| Crystal | Space group | Case | Functional | Remark | Result |
|---|---|---|---|---|---|
| Al3GeSc2Si | P-1 | P-1-ordered, unlike-pair fraction 100% | LDA | doubtful: it includes the strain energy of another functional's geometry | ΔE vs. Cm order 0.546 meV per atom |
| Si2H2Cl4 | P21/c | - | HSE06+BSE | - | lowest direct exciton binding energy 1.945 eV; E_opt (first bright exciton) 3.979 eV; real part of the complex refractive index at 589 nm with excitonic effects 1.755 |
| Ga2LaSb | P4/mmm | - | PBEsol | - | electronic density of states near the Fermi level (within about 0.2 eV) 0.409 states/eV per atom |
| Hg3Al2Se6 | R3 | - | r²SCAN | - | calculated Eg^dir 0.994 eV |
| Ru3V | Pm-3m | - | TPSS | - | electronic density of states near the Fermi level (within about 0.2 eV) 1.169 states/eV per atom; mean Fermi velocity ⟨vF⟩ 4.438 10⁵ m/s |
| Co4Pd | R-3m | - | EAM (force field) | - | lowest ω_opt(Γ) (< 0 if imaginary) 66.32 cm^-1 |
| Pb3Hg2S3Te2 | I-4m2 | - | PET-MAD-S 1.6 (machine-learned potential) | - | lowest ω_opt(Γ) (< 0 if imaginary) -50.59 cm^-1 |
| Pd2PtSe3Te3 | P3m1 | - | PBEsol | - | atomic volume 21.6 A^3/atom |
| Cu2InTe4Y | P2/m | - | PBEsol | - | reflectivity R(λ = 589 nm) 43.20 %; n at 589 nm 4.104; k (589 nm) 1.688; n at 193 nm 1.318; k (193 nm) 2.100 |
| YScGa2N4 | R3m | - | r²SCAN | - | formation energy from the elements -1.05 eV/atom |
| Cr4MoTa5 | P4/mmm | - | PET-OMat-S (machine-learned potential) | - | compression modulus 214 GPa |
| BaC5LaTi2 | P4/mmm | - | SevenNet-l3i5 (machine-learned potential) | - | compression modulus 148 GPa |